Calculated properties

crystal; symmetry; system; theory; result
InAuGeSe₂S₂; C2; +0.8% strain applied along the [100] axis; LDA; electron effective mass 0.11 electron masses
MgSrBa₂Te₄; P2/m; -; r²SCAN; formation energy -1.74 eV per atom
GaNi₂BiO₆; R3; -3.6% (112̄0) biaxial strain; r²SCAN; magnetic moment 0.20 μB per atom
AlIn₂PAs₂; Pm; constrained to the In₂GaPAs₂ lattice; r²SCAN; "mean distance to the nearest neighbour 2.504 Å; mean distance from the Al site to its 4 nearest neighbours 2.480 Å"